rhombohedral Sc₄CdCu₂Zn [#166] by PBEsol → density of states within about 0.2 eV of the Fermi level 0.883 states/eV per atom